First-principles data

- polar o-ZrO₂ co-doped on the cation sublattice with In (3.12%) and Nb (3.12%), stress-free, single Zr₃₀InNbO₆₄ special quasirandom structure, lowest-barrier path found without constraints for polarization reversal in 32 formula units: HSE06 on r2SCAN+rVV10 geometries calculated electronic band gap (at the transition state) 4.91 eV
- a free-standing (111) film of 2 cation layers cut from polar orthorhombic (Pca21) Hf0.5Zr0.5O2, polar axis c, Hf and Zr in alternate planes, with 4 × (O replaced by 2 F) on each face per 45 Å² cell: r2SCAN+rVV10 (remark: not checked against measurements; it may have no barrier to the lower form; only metastable) cation interlayer distance d_1,2, counted from the positive polar face 3.111 Å
- H:Si₀.₅Ge₀.₅(100)-(2×1) with both atoms of every dimer singly H-terminated, Cl atom (in ClOS; bonded to S) of reacted SOCl2 (split into ClOS (on Si) and Cl (on Ge)), areal coverage of 0.82 per square nanometer: r2SCAN+rVV10 (remark: one random arrangement of the alloy; other products may be lower) d_Cl-S 2.05 Å, height relative to the topmost heavy atom of the surface before adsorption 2.8 Å
- amorphous In-Ga-Zn oxide (In:Ga:Zn = 2:1:1), Zn atom (bonded to 4 O; 3.49 Å from the defect) at an O vacancy (charge +2; the missing O was bonded to 2 Ga and 1 Zn; nearest metals Zn at 2.0 Å, Ga at 2.2 Å, Ga at 2.3 Å, Ga at 2.5 Å and Ga at 3.3 Å): r²SCAN (remark: not checked against measurements; a learned potential made the glass; without the cell's charged background, about 0.2 eV higher per unit of positive charge; with the core hole its sign may differ) initial-state zinc 1s core-electron binding energy minus its mean value in the film without defects 0.36 eV, Zn 1s binding energy shift without final-state effects, relative to the same atom in the absence of the defect 0.17 eV
- layered hexagonal (held flat) AlN with Ca on 8.33% of the cation sites and Zr on 8.33% of the cation sites, stress-free, one quasi-random Al40Ca4Zr4N48 cell: HSE06 on r2SCAN+rVV10 geometries (remark: not checked against measurements) valence band offset relative to the wurtzite phase (anion-aligned) 0.66 eV, conduction band edge position relative to the wurtzite conduction band edge, aligned at the anions 0.08 eV
- SiF₃N(CH₃)₂* on the Si-terminated hexagonal MoSi₂(101̄1) surface: detailed balance with unit sticking on rev-vdW-DF2 (remark: this method missed its lab check on binding energies) log₁₀ of the desorption rate coefficient in s⁻¹ at 200 °C 12.1, log₁₀ of the desorption rate coefficient in s⁻¹ at 300 °C 12.9, log₁₀ of the desorption rate coefficient in s⁻¹ at 400 °C 13.4
- La/Ta-codoped ZrO₂ in the antipolar Pbca phase, 6.25 cation% La and 6.25 cation% Ta, relaxed lattice parameters and positions (zero stress), one Zr₂₈La₂Ta₂O₆₄ SQS, no configurational averaging: r2SCAN+rVV10 ECN(O) 3.3, mean bond distance of O to its bonded neighbours 2.147 Å
- Mo (molybdenum) (Im3̄m), Ar–vacancy complex, Ar coordinated by 14 Mo: r²SCAN energy quantum of the softest of the three localised argon vibrations with the host held fixed 17 meV, Ar LVM energy (middle of 3 modes, fixed host) 17 meV, energy of the highest of the three local vibrational modes of Ar in a frozen host lattice 17 meV
- amorphous In-Ga-Zn oxide (In:Ga:Zn = 4:1:1), Ga atom (bonded to 4 O; 3.75 Å from the defect) at an O vacancy (charge +2; the missing O was bonded to 4 In; nearest metals In at 2.3 Å, In at 2.3 Å, In at 2.5 Å, In at 2.6 Å and Ga at 3.7 Å): r²SCAN (remark: such values missed their lab check; a learned potential made the glass) ⁷¹Ga quadrupolar coupling constant C_Q 16.1 MHz, quadrupolar asymmetry 0.24
- gaseous CCl2I2⁻, doublet, anion of: dichlorodiiodomethane: ωB97X-D3(BJ) lowest integrated spin density on a single I atom (Hirshfeld partitioning) 0.08, maximum Hirshfeld net spin (α − β) at any one iodine centre 0.41
- amorphous MoO₃ with 4.1 OH/nm² (model of the native oxide on Mo), inhibitor layer of 3-hexyne (bound by hexyne + H* → C6H11*), 1.46 nm² of surface per supercell: HSE06-D3(BJ)//r2SCAN+rVV10 (remark: r2SCAN+rVV10 missed its lab check on layers' densities and losses; one patch of a glass that a learned potential made) reaction energy per added molecule from 0 to 0.7 per nm² -1.84 eV, reaction energy per added molecule from 0.7 to 1.4 per nm² -1.74 eV, reaction energy per added molecule from 1.4 to 2 per nm² -1.78 eV, reaction energy per added molecule from 2 to 2.7 per nm² -1.56 eV, reaction energy per added molecule from 2.7 to 3.4 per nm² -0.47 eV
- wurtzite Al₀.₆₇Sc₀.₃₃N with 8.33% B on the cation sublattice, (0001) film, ε_xx = ε_yy = -2%, single SQS cell (Al₂₈Sc₁₆B₄N₄₈), lowest unconstrained switching pathway found, 48 f.u. switched: HSE06 on r2SCAN+rVV10 geometries calculated electronic band gap (at the transition state) 3.81 eV
- gaseous CoClBr2, name: dibromochlorocobalt: B2GP-PLYP-D3(BJ)//ωB97X-D3(BJ) (remark: the triplet is spin-contaminated, so the true gap may differ much) E(triplet) − E(quintet) 0.47 eV
- gas-phase ligand exchange Pt(MeCp)(CH3)3 + SiH2Cl2 → Pt(MeCp)(CH3)2Cl + SiH2ClCH3: ωB97X-D3(BJ) interatomic distance R(Pt-Cl) of the newly created bond in the first product 2.32 Å, Mayer bond order of the new Pt-Cl bond in the first product 0.79, net atomic charge of Pt in the first product by Hirshfeld partitioning 0.49 e, interatomic distance R(Si-C) of the newly created bond in the second product 1.86 Å, Mayer bond order (MBO) of the newly formed Si–C bond in the second product 1.13, Hirshfeld charge of the silicon atom in the second product 0.35 e
- 4-atom Mo cluster on α-cristobalite SiO₂(101) with 4.9 Cl per 100 Å², unreacted on the surface: r2SCAN+rVV10 (remark: this method missed its lab check; a much lower form may have been missed; rests on an intact structure that is metastable against reacting with the surface; the flat form may be barely stable, or a saddle) energy of the heaped or upright form less the flat-lying form -1.75 eV
- one H sitting in an O vacancy of amorphous In-Ga oxide having In:Ga = 1:2, sample of 24 electron-trapping sites, Fermi energy at the conduction band edge: HISS (remark: a learned potential made the glass; not checked against measurements) percentage of sites whose stable charge state is +1 71 %, percentage of sites whose stable charge state is -1 29 %